Calculated properties

- LaPdSi in I41md, (110) surface, 12.0 Å film: HSE06 hybrid DFT density of states N(E) averaged over approximately EF ± 0.2 eV 0.344 states/eV per atom
- monoclinic Pt4Cu3Al in C2/m, monoclinic: r2SCAN meta-GGA density of states N(E) averaged over approximately EF ± 0.2 eV 0.367 states/eV per atom
- Li2NbF6 in P-31m: DFT-LDA density of states N(E) averaged over approximately EF ± 0.2 eV 1.446 states/eV per atom
- Sc2GaSn3, (001) film, about 8 Å thick (on the ordered crystal's own axes), with Ge for the outermost Sn: HISS+SOC (remark: doubtful) density of states N(E) averaged over approximately EF ± 0.2 eV 0.779 states/eV per atom